{"compound": "amorphous InGaZnO4 quenched at 3 K/ps", "system": "Ga atom (bonded to 4 O; 2.72 Å from the defect) at interstitial H (charge -1; as a hydroxyl; nearest metals Ga at 2.4 Å, In at 2.6 Å, Ga at 2.7 Å, Ga at 2.9 Å and Zn at 3.1 Å)", "method": "HSE06 on r²SCAN geometries", "remark": "such values missed their lab check; a learned potential made the glass; metals trap two of the electrons, and in HSE06 such forms are almost never as stable as charge +1", "quadrupole interaction constant C_Q of the ⁷¹Ga nucleus [MHz]": -30.9}